Calculations on In2Ga2SbP3 (Fmm2) with PET-MAD-S 1.6 (machine-learned potential) yield a speed of sound (longitudinal, polycrystalline) of 4.737 km/s, an isotropic aggregate VS of 2.675 km/s and an elastic Debye temperature θD of 303.5 K. With DFT (PBEsol), we obtain for InGa4P3As2 (Cm) a speed of sound (longitudinal, polycrystalline) of 5.261 km/s, an isotropic aggregate VS of 3.025 km/s and an elastic Debye temperature θD of 356.6 K. Calculations on diamond cubic silicon with GFN1-xTB (tight binding) yield a speed of sound (longitudinal, polycrystalline) of 8.309 km/s, an isotropic aggregate VS of 4.698 km/s and an elastic Debye temperature θD of 555.4 K. When it is measured, the longitudinal speed of sound is 8430 m/s, or 8.43 km/s, the transverse speed of sound is 5.41 km/s and the Debye temperature is 658 K (diamond). With PET-OMat-S (machine-learned potential), we obtain for ordered AlAs0.25P0.75 (P-43m) a speed of sound (longitudinal, polycrystalline) of 7.217 km/s, an isotropic aggregate VS of 4.110 km/s and an elastic Debye temperature θD of 489.1 K.